First-principles data

crystal & case & theory & remark & result \\
\hline
β-Si3N4(0001) with 6.0 NH2 and 6.0 NH per nm² & surface N atom (bonded to H and Si, and to Si of the adsorbate; accepting an H bond from N, donating an H bond to N; level with the adsorbate-free surface's top heavy atom) beside the adsorbed product of the step N-H* + SiMe3Cl → N-SiMe3* + HCl, coverage 0.67 per nm² & r²SCAN ΔSCF on r²SCAN+rVV10 geometries & its lab check passed, but had no case like this; the product may have lower forms & N 1s binding energy (referenced to the vacuum level of the adsorbate-free surface, calibrated to one measured line) 401.05 eV; nitrogen 1s core-electron binding energy shift (ΔCEBE) from the same level in the substrate 0.63 eV; initial-state part of BE(N 1s) − BE(substrate N 1s) 0.22 eV; relaxation contribution to the N 1s chemical shift with respect to the substrate peak 0.41 eV \\
Mo(110) surface with a 1/2 ML (2×1) oxygen overlayer in threefold sites & N atom (bonded to O, and to 3 Mo of the surface) of intact adsorbed NO, coverage 0.89 per nm² & r²SCAN ΔSCF on r²SCAN+rVV10 geometries & a bond of the surface opens & N 1s core-level binding energy (CLBE, Fermi-level reference, aligned to one measured peak) 398.20 eV \\
α-quartz SiO2(0001) with 9.7 geminal silanols per nm² & N atom (in C12H33N4Zr; bonded to H, 2 C and Zr; donating an H bond to O) of reacted Zr(NEtMe)4 (turned into C12H33N4Zr (with H from the slab, on O)), coverage 0.70 per nm² & HSE06 ΔSCF on r²SCAN+rVV10 geometries & its lab check passed, but had no case like this; other products may be lower & N 1s binding energy (referenced to the vacuum level of the adsorbate-free surface, calibrated to one measured line) 405.39 eV \\
clean Si-Co-Si trilayer-terminated CoSi₂(111) & N atom (in C4H12NSi; bonded to 2 C and Si, and to Si of the surface) of reacted SiH3(NEt2) (split into C4H12NSi (on Co and Si) and H (on Co and Si)), coverage 0.91 per nm² & r²SCAN ΔSCF on r²SCAN+rVV10 geometries & its lab check passed, but had no case like this; other products may be lower & N 1s core-level binding energy (CLBE, Fermi-level reference, aligned to one measured peak) 399.07 eV \\
(2×2)-O_hcp/Ru(0001) at θ_O = 0.25 & N atom (in C6H18N3Sn; bonded to 2 C and Sn, and to Ru of the surface) of reacted Sn(NMe2)4 (split into C6H18N3Sn (on Ru) and C2H6N (on Ru)), coverage 0.99 per nm² & r²SCAN ΔSCF on r²SCAN+rVV10 geometries & its lab check passed, but had no case like this; other products may be lower & N 1s core-level binding energy (CLBE, Fermi-level reference, aligned to one measured peak) 398.01 eV \\
TiN(111), with a full layer of F in the places of the next N & - & RPBE ΔSCF on r²SCAN+rVV10 geometries & its lab check passed, but had no case like this; an idealized termination & N 1s core-electron binding energy (CEBE) in the bulk interior, with respect to E_F and calibrated to a single experimental line 397.22 eV \\
bare W(110) & N atom (bonded to 3 C, and to W of the surface) of intact adsorbed NMe3, coverage 0.88 per nm² & PBEsol ΔSCF on r²SCAN+rVV10 geometries & its lab check passed, but had no case like this & N 1s core-level binding energy (CLBE, Fermi-level reference, aligned to one measured peak) 400.44 eV \\
Si(100)-(2×1), with one NH2 and one H on each dimer, and every NH2 on the same side of the row & surface N atom (bonded to 2 H and Si, and to Mo of the adsorbate; 0.1 Å above the adsorbate-free surface's top heavy atom; one of 2 alike) beside reacted MoO2Cl2 (split into Cl2MoO (on N) and O (on Si)), coverage 0.85 per nm² & HSE06 ΔSCF on r²SCAN+rVV10 geometries & its lab check passed, but had no case like this; other products may be lower & N 1s binding energy (referenced to the vacuum level of the adsorbate-free surface, calibrated to one measured line) 403.03 eV \\
(001) silicon with a nitrided SiO₂ dielectric & N atom (bonded to 3 Si at 1.74 to 1.79 Å; 3.2 Å from the defect's centre; 2.1 Å into the amorphous SiO2 from the interface) at a Si dangling bond (backed by three Si, a centre of the Pb family) (charge -1; 1.0 Å into the Si from the interface) in a stack & PBEsol ΔSCF on HSE06 geometries & atoms' shifts narrowly missed their lab check; one small model of the interface & N 1s peak position in binding energy (zero at the Si VBM, one-point experimental calibration) 397.58 eV \\
bare a-InGaZnO₄ surface & N atom (in C6H18N3Si; bonded to 2 C and Si, and to Zn of the surface) of reacted SiH(NMe2)3 (split into C6H18N3Si (on O and Zn) and H (on Ga)), coverage 0.86 per nm² & r²SCAN ΔSCF on r²SCAN+rVV10 geometries & its lab check passed, but had no case like this; one small patch, and a learned potential made the glass; other products may be lower & N 1s binding energy (referenced to the vacuum level of the adsorbate-free surface, calibrated to one measured line) 405.26 eV \\
hydroxylated cubic bixbyite In₂O₃(111) (3.4 bridging OH/nm²) & N atom (in C6H6N; bonded to H and C, and to In of the surface) of the adsorbed product of the step OH* + aniline → NHPh* + H2O, coverage 0.56 per nm² & r²SCAN ΔSCF on r²SCAN+rVV10 geometries & the product may have lower forms & N 1s binding energy (referenced to the vacuum level of the adsorbate-free surface, calibrated to one measured line) 401.86 eV \\
AlN(10-10), with one NH2 on each top Al and one H on each top N & surface N atom (bonded to H and Al, and to Si of the adsorbate; level with the adsorbate-free surface's top heavy atom) beside the adsorbed product of the step N-H* + SiH2Cl2 → N-SiH2Cl* + HCl, coverage 1.08 per nm² & HSE06 ΔSCF on r²SCAN+rVV10 geometries & its lab check passed, but had no case like this; the product may have lower forms & N 1s binding energy (referenced to the vacuum level of the adsorbate-free surface, calibrated to one measured line) 400.96 eV; nitrogen 1s core-electron binding energy shift (ΔCEBE) from the same level in the substrate 0.02 eV \\
amorphous InGaZn₄O₇ with an amorphous Al₂O₃ overlayer & added N atom (bonded to 1 O at 1.50 Å, 2 Al at 1.88 to 1.94 Å and 1 Zn at 2.19 Å; 2.1 Å into the amorphous Al2O3 from the interface) at an O vacancy with 2 N in place of 2 O beside it (charge +2; 1.2 Å into the amorphous Al2O3 from the interface) in a stack & HSE06 ΔSCF & atoms' shifts narrowly missed their lab check; one small model of the interface; includes a wider rearrangement of the stack & N 1s BE vs. amorphous InGaZn₄O₇ VBM (calibrated to one measured line) 396.19 eV \\
monoclinic HfO₂(-111) hydroxylated to 2.3 bridged and 2.3 terminal OH groups/nm² & N atom (in C6H17HfN2O; bonded to 2 C and Hf) of the adsorbed product of the step O-Hf(NEtMe)3* + H2O → O-Hf(NEtMe)2(OH)* + HNEtMe (earlier: Hf(NEtMe)4 binds at O-H and loses NEtMe as HNEtMe), coverage 0.76 per nm² & PBEsol ΔSCF on r²SCAN+rVV10 geometries & its lab check passed, but had no case like this; the product may have lower forms & N 1s binding energy (referenced to the vacuum level of the adsorbate-free surface, calibrated to one measured line) 402.81 eV \\
uncovered (0001) face of cobalt & N atom (in N2; bonded to N) of reacted N2O (split into N2 (on Co) and O (on Co)), coverage 1.19 per nm² & r²SCAN ΔSCF on r²SCAN+rVV10 geometries & other products may be lower & N 1s core-level binding energy (CLBE, Fermi-level reference, aligned to one measured peak) 398.91 eV \\
gaseous (dimethylamino)trimethylsilane (SiMe3(NMe2)) & N atom (bonded to 2 C and Si), isolated molecule & r²SCAN ΔSCF on r²SCAN+rVV10 geometries & - & N 1s BE (vs. E_vac, one-point calibration to experiment) 403.73 eV; N 1s CLS relative to N coordinated to 3 H in an isolated NH₃ molecule -1.79 eV; N 1s CLS in the initial-state approximation, relative to N bonded to 3 H in an isolated NH₃ molecule -0.16 eV; final-state effect on the N 1s core-electron binding energy shift from N bonded to 3 H in gaseous NH₃ -1.63 eV \\
uncovered (111) face of iridium & N atom (in C2H6N; bonded to 2 C, and to 2 Ir of the surface) of the adsorbed product of the step Hf(NMe2)4 → Hf(NMe2)3* + NMe2*, coverage 0.98 per nm² & r²SCAN ΔSCF on r²SCAN+rVV10 geometries & its lab check passed, but had no case like this; the product may have lower forms & N 1s core-level binding energy (CLBE, Fermi-level reference, aligned to one measured peak) 398.66 eV \\